First-principles data

According to rev-vdW-DF2, atomic F on the Si-terminated hexagonal MoSi2(10-11) surface (4 F adatoms per cell (5.6 nm⁻²), the most weakly bound one in its preferred site while the rest remain adsorbed) has a maximum displacement d_max of any host atom in response to all F in the supercell of 0.92 Å and an elastic energy stored in the cell's host lattice by all its fluorine atoms of 1.07 eV.